Computed values

Q: What does RPBE//r2SCAN+rVV10 give for trichloro(cyclopentadienyl)hafnium adsorbed on clean platinum (111) surface (1.07 nm² surface unit cell) (remark: not checked against measurements; its electronic state is in doubt)?
A: The energy change on adsorption of the intact molecule (negative if bound) is 0.63 eV.

Q: What does transition-state theory on optB88-vdW//r2SCAN+rVV10 give for (2,4-dimethylpentadienyl)(ethylcyclopentadienyl)ruthenium adsorbed on clean ruthenium (0001) surface (1.01 nm² supercell, gas pressure 10 Pa) (remark: not checked against measurements; crowded by its periodic images; the adsorbed molecule has a nearly broken bond)?
A: The base-10 logarithm of the equilibrium fractional coverage of the intact adsorbate at 250 °C, without reactions is 0.0.

Task: estimate the rev-vdW-DF2 result for As_Si in Mo3Si(110) (Si-terminated, top-plane site) (remark: this method missed its lab check on pure metals).
Answer: substitution energy E_sub with AsH3 gas minus 3/2 H2 as the As reservoir and solid Si as the Si reservoir -1.49 eV and E_seg (vs. equivalent site 3.2 Å deep, negative when this site is preferred) -1.74 eV

Q: What does transition-state theory on ωB97M-V//r2SCAN+rVV10 give for the reaction OH* + Hacac → acac* + H2O (Hacac = acetylacetone (enol)) on amorphous Al2O3 with 7.2 OH per nm² (1.11 nm² cell, gas at 10 Pa) (remark: r2SCAN+rVV10 missed its lab check on sticking probabilities; one patch of a glass that a learned potential made; other bonds change too; the slab has a lower form)?
A: The log10 kr (reverse reaction, kr in s⁻¹) at 250 °C is 9.9.

Task: estimate the DFT (r2SCAN) result for W [Im-3m] (in compression along [111], other stresses relaxed) (remark: past the first instability in r2SCAN).
Answer: transverse strain perpendicular to the loading direction and to [1-10] at 18% compressive strain 5.6 %, transverse strain perpendicular to the loading direction and to [1-10] at 20% compressive strain 6.5 %, transverse strain perpendicular to the loading direction and to [1-10] at 22% compressive strain 7.8 %, transverse strain perpendicular to the loading direction and to [1-10] at 24% compressive strain 8.7 %, transverse strain perpendicular to the loading direction and to [1-10] at 26% compressive strain 9.7 % and transverse strain perpendicular to the loading direction and to [1-10] at 28% compressive strain 10.9 %

Q: What does ωB97M-V//ωB97X-D3(BJ) give for the reaction RuF2(NH2)⁺(g) → RuF2(g) + NH2⁺(g) (remark: not checked against measurements)?
A: The 0 K dissociation energy is 4.30 eV.

Task: estimate the TASK result for a stack of amorphous Y2O3 on amorphous SiO2 (interface 1) (remark: one small model of the interface; the same calculation in HSE06 missed its lab check).
Answer: valence band offset, EV(a-Y2O3) − EV(a-SiO2) 1.49 eV and conduction band offset, EC(a-SiO2) − EC(a-Y2O3) 1.48 eV

Task: estimate the B2GP-PLYP-D3(BJ)//ωB97X-D3(BJ) result for the gas-phase dissociative ionization e⁻ + SnCl(OMe) → SnCl⁺ + OCH3 + 2 e⁻ (remark: not checked against measurements).
Answer: thermochemical threshold Eth(0 K) 10.63 eV

Task: estimate the ωB97M-V//ωB97X-D3(BJ) result for the reaction Mo(SiH3)F5(g) → MoF5(g) + SiH3(g) (remark: not checked against measurements).
Answer: bond dissociation energy at 0 K 0.97 eV

Task: estimate the HSE06 on r2SCAN geometries (VASP) result for scandium replacing indium at the intrinsic stacking fault on the (111) plane in InSb [F-43m, #216] (0 charge state, referenced to the corresponding site in the bulk) (remark: not checked against measurements).
Answer: E_seg (hexagonal stacking, 0.5 Å from the fault midplane toward the cation face) -0.062 eV and relative defect energy ΔE at a hexagonal (h) site 3.3 Å from the fault mid-plane towards the anion-polar face -0.045 eV

Q: What does r2SCAN+rVV10 give for a Ta atom (in Cl4Ta; bonded to 4 Cl, and to 2 O of the surface) of reacted TaCl5 (split into Cl4Ta (on In and O) and Cl (on Ga)) on amorphous InGaZnO4 bearing 6.9 OH groups per square nanometer (surface concentration Γ = 0.86 nm⁻²) (remark: one small patch, and a learned potential made the glass; the surface is metastable, as it has a lower form; other products may be lower)?
A: The length of the shortest tantalum–chlorine bond is 2.35 Å, the Ta-Cl bond length (max) is 2.52 Å, the shortest Ta–O_surf bond distance is 1.86 Å, the longest Ta–O(surf) bond length is 2.02 Å and the z − z(top heavy atom of the adsorbate-free surface) is 0.8 Å.

Task: estimate the r2SCAN+rVV10 result for the 5-cation-layer unsupported (011) slab of polar Pmn2_1 HfO2 (indexed on a 3.4 × 5.1 × 3.8 Å cell, with 2 H2O taken up on each face per 43 Å² cell, faces named by its polarization as cut) (remark: not checked against measurements).
Answer: parent-crystal ΔE vs. bulk monoclinic (P21/c) 109.9 meV per cation